First-principles data

- NaGaSiO4 [I-4]: MS0 (remark: doubtful) reciprocal of the direction-averaged inverse hole effective mass 3.139 mₑ
- SrAl2C2 [P-3m1]: DFT (LDA) reciprocal of the direction-averaged inverse hole effective mass 0.473 mₑ
- Zr4Ni4AlGaSb2 [I-4]: DFT-PBEsol (remark: doubtful) reciprocal of the direction-averaged inverse hole effective mass 0.687 mₑ
- ZnAsS3 [C2/m]: optB86b-vdW reciprocal of the direction-averaged inverse hole effective mass 0.670 mₑ
- Cs2BaCa2Se4 [C2/m]: DFT-r2SCAN (remark: doubtful) reciprocal of the direction-averaged inverse hole effective mass 1.442 mₑ
- ScGe2SbSe2S3 [Cm]: DFT (LDA) (remark: doubtful) reciprocal of the direction-averaged inverse hole effective mass 0.214 mₑ
- Sn3S2Se4 [Cm]: rVV10 reciprocal of the direction-averaged inverse hole effective mass 0.591 mₑ, Voigt–Reuss–Hill shear modulus 17.76 GPa, E_Hill 45.56 GPa, Hill-averaged Poisson ratio 0.282
- RbPbIrH6 [P3m1]: DFT-PBEsol reciprocal of the direction-averaged inverse hole effective mass 1.491 mₑ, Voigt–Reuss–Hill shear modulus 9.92 GPa, E_Hill 25.42 GPa, c11 52.44 GPa, c12 20.78 GPa
- Zn7Se2Te5 [R3m]: N12 reciprocal of the direction-averaged inverse hole effective mass 0.237 mₑ
- Zn5S3TeSe [P1]: DFT-r2SCAN reciprocal of the direction-averaged inverse hole effective mass 0.397 mₑ, maximum zone-centre vibrational frequency of the computational cell 315.7 cm⁻¹, ΔE_mix vs. C2 Zn5S3Se2 and C2 Zn5S3Te2 4.041 meV/atom
- Ge3Si [P-4m2], at a pressure of 8 GPa: DFT-PBEsol (remark: doubtful: the gap is so narrow that the bands may be inverted) reciprocal of the direction-averaged inverse hole effective mass 0.130 mₑ
- K3NaTe2 [P-4m2]: DFT-PBEsol (remark: doubtful: two programs disagree under PBEsol) reciprocal of the direction-averaged inverse hole effective mass 7.914 mₑ
- Cs2GaCl5 [I4mm]: DFT-HSE06 (remark: doubtful) reciprocal of the direction-averaged inverse hole effective mass 2.882 mₑ
- Ca3Ga2O6 [I4/mmm]: DFT-PBEsol reciprocal of the direction-averaged inverse hole effective mass 1.041 mₑ, Voigt–Reuss–Hill shear modulus 44.57 GPa, E_Hill 120.4 GPa, c11 184.8 GPa, c12 171.2 GPa
- Lu2YAlO6 [R-3]: DFT-r2SCAN (remark: doubtful) reciprocal of the direction-averaged inverse hole effective mass 2.211 mₑ
- Rb3SbSe4 [I-43m]: DFT (LDA) reciprocal of the direction-averaged inverse hole effective mass 1.432 mₑ
- Ca2VO3 [C2/m]: DFT-r2SCAN (remark: doubtful) reciprocal of the direction-averaged inverse hole effective mass 7.625 mₑ
- Li2GeI4 [C2/m]: DFT-PBEsol (remark: doubtful) reciprocal of the direction-averaged inverse hole effective mass 0.920 mₑ
- KGaGeSe3S [P1]: DFT-PBEsol reciprocal of the direction-averaged inverse hole effective mass 1.749 mₑ, Voigt–Reuss–Hill shear modulus 10.61 GPa, E_Hill 26.85 GPa, maximum zone-centre vibrational frequency of the computational cell 365.6 cm⁻¹, ΔE_mix vs. I-4 KGaGeS4 and I-4 KGaGeSe4 2.001 meV/atom, Hill-averaged Poisson ratio 0.266
- Ba2Lu2O5 [P4/mmm]: r²SCAN+D4 reciprocal of the direction-averaged inverse hole effective mass 1.610 mₑ
- K3AgC4N4 [R3c]: DFT-r2SCAN (remark: doubtful) reciprocal of the direction-averaged inverse hole effective mass 8.493 mₑ
- Cd3AlGa2Sb3Te3 [Cm]: DFT-PBEsol (remark: doubtful: the gap is so narrow that the bands may be inverted) reciprocal of the direction-averaged inverse hole effective mass 0.059 mₑ
- MgZn5S4Se2 [P3m1]: DFT-r2SCAN reciprocal of the direction-averaged inverse hole effective mass 0.438 mₑ
- Na3GaP2O8 [C2/m]: r²SCAN+D3(BJ)-ATM reciprocal of the direction-averaged inverse hole effective mass 1.878 mₑ